Within PBEsol, SrZn2AgGa [I4mm] is found to have a compression modulus of 62 GPa.